compound, case, method, remark, ¹¹⁵In nuclear quadrupole coupling constant (C_Q) [MHz]
amorphous indium gallium zinc oxide with an atomic ratio of In:Ga:Zn = 3:1:1, "In atom (bonded to 5 O at 2.00 to 2.23 Å), quenched, defect-free, sample ID 6", HSE06 on r2SCAN geometries, "such values missed their lab check, which had only other elements; a learned potential made the glass", -294